Calculated properties

crystal & space group & system & functional & remark & result \\
\hline
non-crystalline In–Ga–Zn oxide with [In]:[Ga]:[Zn] = 2:1:3 & - & Zn atom (bonded to 4 O; 3.82 Å from the defect) (the lower in coupling of 2 such) at interstitial H (charge +1; as a hydroxyl; nearest metals Ga at 2.4 Å, In at 2.5 Å, Zn at 2.6 Å, Zn at 2.7 Å and In at 3.2 Å) & HSE06 on r2SCAN geometries & such values missed their lab check; a learned potential made the glass; includes a lasting rearrangement of the glass & zinc-67 quadrupolar coupling C_Q -20.6 MHz \\
Co$_2$Si & Pnma & O atoms dispersed at random in the lattice interstices, 6.2 for every 100 sites of the host lattice, starting from ferromagnetic order & DFT (PBEsol) & any ferromagnetism of this host is weak, and may not be real & density of states at the Fermi level 0.77 states/(eV atom) \\
non-crystalline In–Ga–Zn oxide with [In]:[Ga]:[Zn] = 10:1:1 & - & O atom (bonded to 4 In; 3.11 Å from the defect) at interstitial H (charge -1; as H on metal; nearest metals In at 1.8 Å, Zn at 2.2 Å, In at 2.8 Å, In at 3.2 Å and In at 3.2 Å) & r2SCAN meta-GGA & not checked against measurements; a learned potential made the glass; usually not the lowest form at this charge; includes a lasting rearrangement of the glass; without the cell's charged background, about 0.2 eV higher per unit of positive charge; with the core hole its sign may differ & ΔE$_B$(O 1s, initial state) with respect to the pristine-film O average 0.55 eV; change in the atom's initial-state O 1s binding energy on introducing the defect 0.01 eV \\
(Ga, V) co-doped monoclinic ZrO$_2$ (P21/c) with 9.38% Ga and 9.38% V on the cation sites & - & stress-free, Zr$_{26}$Ga$_3$V$_3$O$_{64}$ SQS supercell, one configuration & HSE06 hybrid DFT & not checked against measurements & shortest cell edge in the pseudocubic setting 5.095 angstrom; intermediate axis length of the pseudocubic unit cell 5.105 angstrom; longest edge of the pseudocubic cell 5.369 angstrom \\
Nb_5 cluster on 1L-MoSe$_2$ & - & lowest-energy structure lying parallel to the surface & r2SCAN+rVV10 & the flat form isn't level & shortest Nb-Nb bond length in the cluster 2.29 angstrom; min. distance to a surface selenium atom 2.51 angstrom; net Bader charge of the cluster 2.02 e; μ$_{spin}$(cluster), Hirshfeld 1.0 μB; cluster adhesion energy referenced to the unrelaxed gas-phase cluster in its supported shape (positive means bound) 5.32 eV \\
solution reaction H$_2$O$_2$ + Si(OH)$_3$(OGa(OH)$_2$(H$_2$O)) → Ga(OH)$_2$(OOH)(H$_2$O) + Si(OH)$_4$ (solvent: water) & - & pure water as a continuum only, non-dissociated solutes at 1 mol/L & ωB97M-V/C-PCM//B3LYP-D4 & checked against only a few measurements & ΔG at 25 °C 28.0 kJ mol⁻¹ \\
couple [WOF$_3$(OH)(H$_2$O)]⁻(aq)/[WF$_3$(OH)$_3$]²⁻(aq) & - & - & r2SCAN-D4/SMD//B3LYP-D4 with 12 explicit outer waters & the method's mean absolute error on like measurements is 0.30 V & standard reduction potential vs. SHE -1.40 V \\
Ir(111) with fcc-site O at one-quarter-monolayer coverage in a (2×2) arrangement & - & band of the C-C stretch of CH bonded to two C and Ru (mixed with the bend of CH bonded to two C and Ru; the 2nd highest in wavenumber of 4 such; 5 modes per cell) at the reacting site after the step Ru(EtCp)2 → C14H17Ru* + H* (Ru(EtCp)2 dissociates at a C-H bond of an ethyl's CH3), 1.0 nm² supercell & DFT (PBEsol) & the product may have lower forms & mean bond length ⟨r⟩ of the stretching bonds 1.434 angstrom \\
reaction Si2H6* → 2 SiH3* on Ru/Si-terminated CsCl-type RuSi(110) precovered with 3.1 PF3 per nm² & - & 0.97 nm² surface supercell & RPBE//rev-vdW-DF2 & an adsorbate has partly split; it may split as it lands; the barrier may be too low, as DFT didn't follow the whole path & forward activation barrier from the adsorbed reactant 0.90 eV \\
FE Hf$_{0.5}$Zr$_{0.5}$O$_2$(111) (Pca2_1) between (111)-oriented platinum plates with no voltage across them & - & 6 cation planes thick, ordered alloy, fcc Pt strained to fit the film, abrupt single-domain model, polarization counted from cubic fluorite, with 1/2 N added for each outermost cation at its top interface, polarized toward the top interface & PBEsol with a finer k-mesh on r2SCAN+rVV10 geometries & the same calculation in HSE06 missed its lab check; an electrode reconstructed & electron barrier height for polarization directed away from the interface 2.10 eV; n-type SBH (polarization into the interface) 1.84 eV; Schottky barrier for holes Φ$_{Bp}$ (P away from the contact) 1.95 eV; hole injection barrier at the electrode to which the polarization points 2.21 eV \\
β-Ga2O3 & C2/m & Cl on O's site next to N on O's site, charge +1, spin 1/2, on the O site with 3 Ga at a mean 1.91 Å and the O site with 3 Ga at a mean 1.87 Å, about C1 symmetry & HSE06 hybrid DFT & - & net unpaired spin on all chlorine atoms combined 0.01 electrons; net unpaired spin on all gallium atoms combined -0.01 electrons; net unpaired spin on all nitrogen atoms combined 0.89 electrons; net unpaired spin on all oxygen atoms combined 0.12 electrons \\
gas-phase abstraction Cu(P(CH3)3)Cp + Cl → Cu(P(CH2)(CH3)2)Cp + HCl & - & - & transition-state theory with Eckart tunneling on ωB97M-V//ωB97X-D3(BJ) & not checked against measurements; overstated, as the saddle lies below the reactants; the pair may be trapped as a complex & log₁₀[k$_∞$(100 °C)/(cm³ molec⁻¹ s⁻¹)] -9.8; log₁₀[k$_∞$(200 °C)/(cm³ molec⁻¹ s⁻¹)] -10.2; log₁₀[k$_∞$(300 °C)/(cm³ molec⁻¹ s⁻¹)] -10.4; log₁₀[k$_∞$(400 °C)/(cm³ molec⁻¹ s⁻¹)] -10.6 \\
bare 4H-SiC(11-20) & - & Cl atom (bonded to Si, and to Si of the surface) of intact adsorbed SiMe3Cl, coverage 0.93 per nm² & HSE06 ΔSCF on r2SCAN+rVV10 geometries & not checked against measurements; at best metastable, as a reacted form is lower & Cl 2p3/2 binding energy shift relative to Cl bonded to Si in gas-phase trimethylchlorosilane 0.47 eV \\
bixbyite In2O3 & Ia-3 & Os on In's site, charge +1, spin 1, on the In site with 6 O at a mean 2.18 Å, about Ci symmetry, nucleus: O with 1 Os at 2.05 Å and 3 In at 2.19 to 2.26 Å, 2.05 Å from the atom with the most spin, mean of 2 alike & r2SCAN on HSE06 geometries & in a test radical the isotropic part was over 25% off the all-electron value & isotropic part of the ¹⁷O hyperfine tensor -1.35 MHz; anisotropic ¹⁷O hyperfine coupling constant b (A∥ = a + 2b) -2.37 MHz \\
an O vacancy near the interface of Al2O3 on cation-terminated In0.5Ga0.5As(001) & - & 5.8 Å into the amorphous Al2O3 from interface 1, the upper cation-terminated (001) face of In0.5Ga0.5As against Al2O3, total charge 0, reaction: the O vacancy + H2 → 2 H on its cations & RPBE + transition-state theory with a kT/h prefactor & one path at one site in one model; the H2 is bound to the site; not checked against measurements & log10(k$_{reverse}$ [s⁻¹]) at 125 °C, incl. ZPE -7.6; log10(k$_{reverse}$ [s⁻¹]) at 400 °C, incl. ZPE 1.0 \\
Ti$_2$AlC & P6$_3$/mmc & palladium-for-carbon substitution & r2SCAN meta-GGA & not checked against measurements & dissolution energy of Pd with bulk Pd and diamond as reference states 6.01 eV \\
amorphous Al2O3 on amorphous InGa3Zn2O8 & - & O atom (bonded to 2 Ga at 1.85 to 1.89 Å and 1 Zn at 2.05 Å; 4.7 Å from the defect's centre; 1.0 Å into the amorphous InGa3Zn2O8 from the interface) at N on O's site with added H (charge 0; 1.0 Å into the amorphous InGa3Zn2O8 from the interface) in a stack & HSE06 hybrid DFT & one small model of the interface & IAO-derived net atomic charge q(O) in the ground state -0.92 e \\
initially bare Si(111), with adatoms and rest atoms (2×2), after adsorbing 5.9 HCl per nm² & - & 1.53 nm² cell & r2SCAN+rVV10 & a rebuilt layer, which a real surface needn't reach; from a provisional projection & mean ICOHP per Cl–Si bond, added Cl with 1 Si neighbours -7.27 eV; mean Cl-Si bond order (ICOBI) for added Cl bonded to 1 Si 0.89 \\
hydroxylated m-HfO$_2$($\bar{1}$11) surface (OH coverage: 2.3 nm⁻² terminal, 2.3 nm⁻² bridging) & - & band of the bend of OH bonded to two Hf (the 2nd highest in wavenumber of 4 such; one mode per cell) at the reacting site after the step O-H* + O-Hf(OH)3* → (O)2Hf(OH)2* + H2O (earlier: HfCl4 binds at O-H and loses Cl as HCl, then H2O replaces the grafted group's Cl with OH, releasing HCl (three times)), 1.3 nm² supercell & DFT (PBEsol) & such values missed their lab check in r2SCAN+rVV10; the product may have lower forms & harmonic frequency 1018 1/cm \\
Al(C$_2$H$_5$)$_3$* → Al(C$_2$H$_5$)$_2$* + C$_2$H$_5$* on Al-terminated Al$_3$Ti(110) with 17.1 preadsorbed Al atoms/nm² & - & 1.4 nm² surface supercell & RPBE//rev-vdW-DF2 & the surface itself rearranges & transition-state energy relative to the gas-phase reactant 0.33 eV \\
Ge(100)-(2×1) fully covered by OH–Ge–Ge–H dimers, all oriented the same way within the row & - & etch step (*Ge)2(*GeH)Ge(OH) + HCl(g) → (*Ge)2GeCl(OH) + *GeH2 (HCl breaking the Ge-Ge dimer bond), reactive Ge, pre-reaction bond lengths O 1.80, Ge 2.44, Ge 2.45, Ge 2.51 Å, 2.51 Å bond broken, 1.28 nm² supercell & transition-state theory on HSE06-D3(BJ)//r2SCAN+rVV10 with a ωB97M-V cluster correction & r2SCAN+rVV10 missed its lab check on barriers; a higher saddle may lie on the way; a lower path may exist; a proton is already shared or passed in the adsorbed state & log10 of the rate constant in s⁻¹ for reaction from the adsorbed state at 25 °C -16.3; log10 of the rate constant in s⁻¹ for reaction from the adsorbed state at 250 °C -3.5; log10 of the rate constant in s⁻¹ for reaction from the adsorbed state at 600 °C 3.4 \\
pristine molybdenum (110) substrate & - & surface Mo atom (bonded to 10 Mo, and to I and Ti of the adsorbate; 0.1 Å above the adsorbate-free surface's top heavy atom; one of 2 alike) beside intact adsorbed TiI4, adsorbed at a surface density of 0.89 × 10¹⁴ per cm² & r2SCAN ΔSCF on r2SCAN+rVV10 geometries & its lab check passed, but had no case like this; partly dissociated, with a bond stretched by over 18%; at best metastable, as a reacted form is lower & Mo 3d5/2 core-level binding energy relative to E$_F$ (calibrated against one experimental peak) 227.79 eV; ΔE$_B$(Mo 3d5/2) relative to the substrate line -0.11 eV; initial-state term of ΔE$_B$(Mo 3d5/2) relative to the substrate line 0.03 eV; ΔBE_final(Mo 3d5/2) vs. substrate peak -0.14 eV \\
gaseous SbFBr & - & name: bromofluoroantimony & binary-encounter-Bethe (BEB) theory on Hartree-Fock orbitals with an ωB97M-V threshold & this method missed its lab check & total electron ionization (EI) cross-section maximum 8.77 Å² \\
gas-phase ion-pair formation e⁻ + W(CO)$_4$(thf) → W(CO)$_4$⁻ + THF⁺ + e⁻ & - & thf: tetrahydrofuran & PBE0-D3(BJ)//ωB97X-D3(BJ) & not checked against measurements & thermochemical onset at 0 K 8.55 eV \\
SiH$_2$Cl$_2$* → SiH$_2$Cl* + Cl* over Si-terminated NiSi$_2$(111) in the presence of 7.8 CO per nm² & - & 1.15 nm² surface supercell & harmonic transition-state theory on r2SCAN+rVV10//rev-vdW-DF2 & the same calculation in rev-vdW-DF2 missed its lab check on clean surfaces' barriers; the surface itself rearranges; the layer rearranges into a lower form than its reference; an adsorbed state may be short-lived; the layer has a lower arrangement that the search missed; counts from the reactant's rearranged layer; the top may be too high, as its layer is in a higher form than the reactant's; the layer is metastable & log₁₀ of the forward rate constant k$_f$ (s⁻¹) at 200 °C 6.0; log₁₀ of the forward rate constant k$_f$ (s⁻¹) at 300 °C 7.0; log₁₀ of the forward rate constant k$_f$ (s⁻¹) at 400 °C 7.8 \\
transition state of the gas-phase oxidative addition Rh(EtCp)(CO) + H2O → RhH(EtCp)(OH)(CO) & - & singlet-state reaction & ωB97X-D3(BJ) & - & breaking O–H bond length 1.46 angstrom; Mayer bond order for the O-H bond being cleaved 0.31; d(Rh–O) of the forming bond 2.09 angstrom; Mayer bond order of the incipient Rh···O bond 0.54; d(Rh–H) of the forming bond 1.57 angstrom; Mayer bond order of the incipient Rh···H bond 0.64 \\
dissociation of adsorbed SiI$_3$OCH$_3$ into SiI$_2$OCH$_3$* and I* on Si-terminated NbSi$_2$(10$\bar{1}$2) & - & - & optB88-vdW//rev-vdW-DF2 & the same calculation in rev-vdW-DF2 missed its lab check; further bonds break past the saddle & forward activation barrier from the adsorbed reactant 0.10 eV; transition-state energy relative to the gas-phase reactant -0.79 eV \\
monoclinic ZrO2 & P21/c & Tc on Zr's site, charge +1, spin 1, about C1 symmetry & r2SCAN on HSE06 geometries & - & net unpaired spin on all oxygen atoms combined 0.41 electrons; net unpaired spin on all technetium atoms combined 1.56 electrons; net unpaired spin on all zirconium atoms combined 0.04 electrons \\
aqueous intermediate for Si-C bond scission in the low-k SiCOH cluster model Si(OH)$_3$-CH$_3$ by HF$_2$⁻ & - & no further explicit waters, etchant at 1 mol/L, associative path; at this point: adduct & ωB97M-V/SMD//B3LYP-D4 & - & Si–C(leaving group) Wiberg bond index 0.75; IAO-derived charge of the silicon center 1.83 e; q$_{IAO}$(leaving C) -0.94 e; Wiberg index of the Si–F bond just formed 0.45 \\
interstitial H in amorphous In-Ge-O with an In/Ge atomic ratio of 5/1 & - & charge +1 (hydroxyl), O–In bond lengths 2.21, 2.23 and 2.29 Å, H to next O 1.85 Å & r2SCAN meta-GGA & a learned potential made the glass; this method's wavenumbers just missed their lab check & harmonic vibrational frequency of the O-H stretch 3358 1/cm; O–H bond length 0.985 angstrom; Bader charge of H 0.59 e \\
PtAl$_2$ & Fm$\bar{3}$m & vacancy-mediated potassium diffusion, on the Al sublattice, in a pair with one Al vacancy & RPBE on r2SCAN geometries & not checked against measurements; the host rearranges differently round the pair and the lone vacancy & solute–vacancy binding enthalpy at 0 K (positive when the pair is bound) 1.43 eV \\
a-Ta$_2$O$_5$ functionalized with OH at 4.7 groups/nm² & - & Hf atom (in C6H16HfN2; bonded to 2 N, and to 3 O of the surface) of the adsorbed product of the step O-H* + O-Hf(NEtMe)3* → (O)2Hf(NEtMe)2* + HNEtMe (earlier: Hf(NEtMe)4 binds at O-H and loses NEtMe as HNEtMe), adsorbed at a surface density of 0.79 × 10¹⁴ per cm² & PBEsol ΔSCF on r2SCAN+rVV10 geometries & its lab check passed, but had no case like this; one small patch, and a learned potential made the glass; the surface is metastable, as it has a lower form; its calibration, in a metal, may not carry over; the product may have lower forms; less sure for a transition metal in a compound & binding energy E$_b$ of the hafnium 4f7/2 level with respect to the vacuum level of the surface without adsorbates (calibrated to one measured line) 20.09 eV \\